## single-layer α-In2Se3-structured GaInTe3 with atomic planes Te/Ga/Te/In/Te from the bottom up, relaxed from a polar start, tetrahedral metal below and octahedral metal above
DFT-LDA results
remark: not checked against measurements
theoretical band gap: 0.16 eV